Q: What does rev-vdW-DF2 give for (CH3)2NNH2* on Pt(111)?
A: The zero-point energy change on adsorption is 0.05 eV, the net Bader charge on the adsorbate is 0.44 e, the work function change on adsorption (one adsorbate per 1.29 nm²) is -1.24 eV and the highest harmonic wavenumber of the adsorbate is 3348 cm-1.

Task: estimate the ωB97M-V//r²SCAN+rVV10 result for trifluoroacetylacetone (enol) adsorbed on bare monoclinic HfO2(-111) (coverage 0.76 per nm², intact) (remark: not checked against measurements; at best metastable, as a reacted form is lower in r2SCAN+rVV10).
Answer: adsorption energy (negative if bound) -2.51 eV